DFT results

Task: estimate the RPBE//rev-vdW-DF2 result for the elementary step N₂* → 2N* on the Rh(100) surface.
Answer: activation energy from the adsorbed reactant 1.32 eV and apparent activation barrier, referenced to the gas-phase reactant 1.41 eV

Q: What does optB88-vdW//rev-vdW-DF2 give for the elementary step HCOOH(ad) → CHOH(ad) + O(ad) on acac-modified Mo(110) (ligand density 2.3 nm⁻²) (1.75 nm² cell, acac: acetylacetonate) (remark: the same calculation in rev-vdW-DF2 missed its lab check on clean surfaces' barriers; the layer has a lower arrangement that the search missed)?
A: The activation energy from the adsorbed reactant is 0.06 eV and the reverse barrier height, Eb,rev, from products at infinite separation on the surface is 1.44 eV.

Task: estimate the optB88-vdW//rev-vdW-DF2 result for the surface reaction NH₃_ads → NH₂_ads + H_ads on Ir(111) with 9.7 × 10¹⁴ cm⁻² of preadsorbed O (1.03 nm² of surface per periodic cell) (remark: the same calculation in rev-vdW-DF2 missed its lab check on clean surfaces' barriers; the layer rearranges into a higher form than its reference, and a lower one may exist; the barrier may be too high, as the path starts above the reactants' lowest state; the search may have missed a lower arrangement of the layer).
Answer: activation energy from the adsorbed reactant 1.93 eV and reverse barrier height, Eb,rev, from products at infinite separation on the surface 0.36 eV

Task: estimate the rev-vdW-DF2 result for CH₂C(ads) → CH₂(ads) + C(ads) on mixed-terminated (Al/Ru) RuAl(110) (remark: this method missed its lab check).
Answer: activation energy from the adsorbed reactant 1.67 eV

Q: What does r²SCAN+rVV10//rev-vdW-DF2 give for bond cleavage in MoF₅* forming MoF₄* + F* on Si-terminated tetragonal MoSi₂(112) after preadsorption of 14.5 F atoms nm⁻² (1.24 nm² of surface per periodic cell) (remark: the same calculation in rev-vdW-DF2 missed its lab check on clean surfaces' barriers; the surface itself rearranges; the layer rearranges into a lower form than its reference; an adsorbed state may be short-lived; it may split as it lands; the layer has a lower arrangement that the search missed; counts from the reactant's rearranged layer; the top may be too high, as its layer is in a higher form than the reactant's; may include a further rebuilding of the surface)?
A: The activation energy from the adsorbed reactant is 0.94 eV.

Q: What does optB88-vdW//rev-vdW-DF2 give for the reaction AlCl3* → AlCl2* + Cl* on Al/Ni-terminated NiAl(110) precovered with 3.2 CH2CHCH2 per nm² (0.94 nm² cell) (remark: the same calculation in rev-vdW-DF2 missed its lab check on clean surfaces' barriers; the surface itself rearranges)?
A: The activation energy from the adsorbed reactant is 0.53 eV and the transition-state energy relative to that on the clean surface, both referenced to the gas phase is -0.03 eV.

Q: What does RPBE//rev-vdW-DF2 give for the reaction Ru(C2H5)Cp(CO)2* → Ru(C2H5)(CO)2* + (Cp)* on Ru(10-15) precovered with 8.9 CO per nm² (1.69 nm² of surface per periodic cell) (remark: the barrier may be far too high, as the path may not begin at the reactant's lowest pose; DFT didn't follow the whole path; the reactant is unbound in this method, so this means little)?
A: The activation energy from the adsorbed reactant is 1.96 eV.

Task: estimate the RPBE//rev-vdW-DF2 result for the dissociation of adsorbed CH₃N(CH₃)CHC(CH₂)O into adsorbed CH₃N(CH₂)CHC(CH₂)O and H on Ni/Si-terminated NiSi(010) (b < a < c setting).
Answer: activation energy from the adsorbed reactant 1.17 eV

Task: estimate the optB88-vdW//rev-vdW-DF2 result for the reaction Si2Cl6* → SiCl2SiCl3* + Cl* on Si-terminated CoSi2(111) precovered with 1.3 iPr-amd per nm² (1.49 nm² cell, iPr-amd: N,N'-diisopropylacetamidinate) (remark: the same calculation in rev-vdW-DF2 missed its lab check on clean surfaces' barriers).
Answer: activation energy from the adsorbed reactant 0.61 eV and apparent activation barrier, referenced to the gas-phase reactant -0.14 eV